First-principles data

Crystal	Space group	Case	Functional	Remark	Result
triclinic Cu2CdSnSe3Te	P1	-	BEEF-vdW	-	calculated HOMO-LUMO gap 0.000 eV
wolframite-type ScTaO4	P2/c	Mo substituting for Ta, 1 in 4	DD-RSH-CAM	-	calculated HOMO-LUMO gap 3.320 eV; net spin magnetization integrated over the cell 1 μ_B; maximum local spin moment 0.614 μ_B
RbAuCl4	C2/c	S substituting for Cl (4-fold site), 1 in 24	WC	-	calculated HOMO-LUMO gap 0.460 eV
ReO3-type tungstia	-	Cu at the W position (CuW), 25% Cu	vdW-DF	doubtful: a missing or small moment may come from starting with too little spin, or none	calculated HOMO-LUMO gap 0.000 eV
Hf2TiS6	-	neutral vacant S site (VS) in a sheet, 36-atom cell	HSE06	-	calculated HOMO-LUMO gap 1.094 eV; net spin magnetization integrated over the cell 2 μ_B; maximum local spin moment 0.764 μ_B
Ni5SiSe2	-	neutral Ni on the Se site (NiSe) in a sheet, 32-atom cell	HSE06	doubtful: the moment doesn't fit the electron count, so bands are partly filled on this k-mesh	calculated HOMO-LUMO gap 0.000 eV; net spin magnetization integrated over the cell 7.897 μ_B; maximum local spin moment 1.209 μ_B
monoclinic Ga2Ge2O7	P21/c	Bi at the Ge position (BiGe), 1 in 8	DD-RSH-CAM	-	calculated HOMO-LUMO gap 3.283 eV; net spin magnetization integrated over the cell 1 μ_B; maximum local spin moment 0.322 μ_B
monoclinic In3P2Sb	P21	Sn at the Sb position (SnSb), 1 in 4	HSE06	-	calculated HOMO-LUMO gap 0.000 eV